First-principles data

Li₂MnF₆ (space group P4₂/mnm, #136)
functional: RPBE
remark: doubtful
electron effective mass m*: 3.50 m0

LaNi₂Zn (space group P6₃/mmc, #194), (0001) plane strained biaxially by +1.2%
functional: MACE-MPA-0 (machine-learned potential)
strain energy: 2.187 meV atom⁻¹
mean in-plane stress (negative in compression): 1.721 GPa

TiSe₂, atomically thin sheet, isotropic in-plane strain of +1.2%
functional: PW91
average DOS within approximately ±0.2 eV of the Fermi level: 0.242 states/eV per atom
strain energy: 1.278 meV atom⁻¹
average in-plane stress (tensile positive): 0.873 N/m

Li₄Co₃OF₈ (space group Cm, #8)
functional: HSE06 hybrid DFT
theoretical VBM–CBM gap: 3.83 eV

BaCa2Ti3O9 (space group Cmmm), at 4.5 GPa
functional: r2SCAN meta-GGA
distance from oxygen to the furthest atom in its first coordination sphere: 1.956 Å
ΔV/V: -2.246 %

ZrNbSi₂ (space group Pmmm, #47)
functional: r2SCAN meta-GGA
average DOS within approximately ±0.2 eV of the Fermi level: 0.521 states/eV per atom

ZrPt₃Si₄ (space group Pm, #6)
functional: DFT (PBEsol)
minimum first-shell coordination distance d_min of Pt: 2.409 Å
distance from platinum to the furthest atom in its first coordination sphere: 3.060 Å

ScSi₂NbO₈ (space group I-4m2, #119), (110) plane strained biaxially by -1.2%
functional: DFT (PBEsol)
harmonic mean of the directional hole effective masses: 2.253 m0
strain energy: 3.349 meV atom⁻¹
mean in-plane stress (negative in compression): -4.251 GPa

Li₂AuBi (space group F-43m, #216)
functional: PBE+D3(BJ)
remark: doubtful: it includes the strain energy of another functional's geometry
formation energy from the elements: -0.44 eV/atom

FeSe (space group P6₃/mmc, #194), in the MnSe lattice
functional: DFT (PBE)
mean nearest-neighbor separation: 2.676 Å
Fe-site bond length averaged over the 6 nearest neighbours: 2.676 Å

Sr₂NbTiO₆ (space group P4/mmm, #123), (110) plane strained biaxially by +3%
functional: PET-OMAD-S (machine-learned potential)
volume per atom: 12.9 A^3/atom

ZrGeO₄ (space group I-4m2, #119), at a pressure of 6 GPa
functional: DFT (PBEsol)
a-axis length: 3.782 Å
c-axis length: 10.13 Å
crystallographic density Dx: 5.222 g/cm³
mean nearest-neighbor separation: 1.911 Å
minimum first-shell coordination distance d_min of O: 1.871 Å
distance from oxygen to the furthest atom in its first coordination sphere: 2.417 Å